Simulation summary

[ωB97X-D3(BJ)] gaseous cyclohexanone⁺, doublet, cation of: cyclohexanone: minimum Hirshfeld spin population of an individual CH₂ moiety = 0.00, max Hirshfeld ρ_spin on one CH₂ group = 0.13